DFT results

cubic cobalt disilicide (Fm-3m), (111) cleavage with O replacing Si atoms at the fracture plane, fluorite-type structure, 2.05 O per nm² or 1 per 4 primitive cells of the plane, neutral cell, cut between atomic planes 1.53 Å apart, with Si outermost on both sides by PBEsol on rescaled r2SCAN geometries (remark: not checked against measurements; may be of another magnetic state) → segregation energy per O atom from the bulk to the relaxed fracture surface (negative for an embrittler) -1.64 eV, relative change in relaxed work of separation with respect to the pure crystal -15.7 %, ideal work of separation to form two relaxed surfaces 2.89 J m-2
tetragonal moly disilicide (I4/mmm), cleavage fracture along a (001) sheet of O_i defects, C11b structure, 2.44 O per nm² or 1 per 4 primitive cells of the plane, neutral cell, cut between atomic planes 1.33 Å apart, with Si outermost on both sides by r²SCAN (remark: not checked against measurements) → segregation energy per O atom from the bulk to the relaxed fracture surface (negative for an embrittler) -4.09 eV, relative change in relaxed work of separation with respect to the pure crystal -32.4 %, ideal work of separation to form two relaxed surfaces 3.33 J m-2